Simulation summary

crystal & space group & case & functional & result \\
\hline
ZnAlAsSe & R3m & temperature: 300 & r²SCAN+rVV10 & lattice thermal conductivity along c at 300 K by the Boltzmann equation in r2SCAN 17.13 W/(m K); rise in the lattice thermal conductivity in r2SCAN with dispersion forces at 300 K with one isotope of each element 4.7 % \\
InGaSe$_{3}$ & P6$_{1}$ & - & evGW0 & theoretical band gap 2.7 eV \\